Computed values

- zinc-blende indium nitride (110) surface, 12.5 Å thick: DFT-r2SCAN ionization potential 5.30 eV